gaseous GaH2(NH2), name: amidodihydridogallium by CCSD(T)//ωB97X-D3(BJ) (remark: not checked against measurements) => adiabatic ionisation potential (AIP) 9.24 eV
gaseous AlMe2(NSi2H6), name: (disilylamido)dimethylaluminium by CCSD(T)//ωB97X-D3(BJ) (remark: not checked against measurements) => adiabatic ionisation potential (AIP) 8.95 eV, AEA 0.29 eV, VDE (anion) 1.23 eV
gaseous CHBrI, name: bromoiodomethyl radical by B2GP-PLYP-D3(BJ)//ωB97X-D3(BJ) => adiabatic ionisation potential (AIP) 7.84 eV
gaseous SiH2F2, name: difluorosilane by r²SCAN-D4//ωB97X-D3(BJ) => adiabatic ionisation potential (AIP) 11.79 eV
gaseous [GaH3]2, name: gallium trihydride dimer by PBE0-D3(BJ)//ωB97X-D3(BJ) (remark: not checked against measurements) => AIE (cation is a loosely bound fragment complex) 8.88 eV, electron affinity (adiabatic, anion rearranged) 0.70 eV, anion VDE (rearranged anion structure) 3.03 eV
gaseous CFBrI, name: bromofluoroiodomethyl radical by B2GP-PLYP-D3(BJ)//ωB97X-D3(BJ) => adiabatic ionisation potential (AIP) 7.77 eV
gaseous CH3CH2P(O)OH by ωB97M-V//ωB97X-D3(BJ) (remark: not checked against measurements) => adiabatic ionisation potential (AIP) 7.28 eV
gaseous TaCpCl3, name: trichloro(cyclopentadienyl)tantalum by ωB97M-V//ωB97X-D3(BJ) (remark: not checked against measurements) => adiabatic ionisation potential (AIP) 6.43 eV